Simulation summary

Calculations on CHN5O3 (Cc) (-0.8% uniaxial strain along [001]) with mTASK yield a theoretical lowest direct bandgap of 4.370 eV.

Calculations on AuY<sub>3</sub>Mg<sub>3</sub>Si<sub>2</sub> (P-62m) with LDA yield a DOS near E<sub>F</sub> (about ±0.2 eV) of 0.279 states/eV per atom.

With MACE-MPA-0 (machine-learned potential), we obtain for CrTi<sub>4</sub>S<sub>4</sub> (I4/m) a V/N of 16.0 Å^3/atom.

Calculations on NbSiSe (P4/nmm) (biaxial ε<sub>∥</sub> = -0.8%, (001) plane) with LDA (VWN) yield a DOS near E<sub>F</sub> (about ±0.2 eV) of 0.444 states/eV per atom.

With PBEsol, we obtain for PbSn<sub>3</sub>Te<sub>4</sub> (Pm-3m) (external pressure of 1.5 GPa) a V/N of 30.7 Å^3/atom.

With PBEsol, we obtain for BiInCu<sub>2</sub> (Pmm2) a V/N of 19.5 Å^3/atom.

As measured, AgInTe2 (chalcopyrite, I-42d) has a density of 6.08 g/cm³. Calculations on AgInTe2 (Pca21) with r2SCAN yield a theoretical density of 5.771 g cm⁻³, a mean distance to the closest neighbouring atom of 2.763 angstrom, a unit-cell parameter a of 7.909 angstrom, a lattice constant b of 9.186 angstrom and a cell parameter along the c axis of 7.571 angstrom.

With PBEsol, we obtain for RhN2 (Pnnm) (+1.6% uniaxial strain along [010], other dimensions held) a DOS near E<sub>F</sub> (about ±0.2 eV) of 0.477 states/eV per atom, an elastic strain energy of 4.233 meV per atom and a uniaxial stress (+ tensile, − compressive) of 10.01 GPa.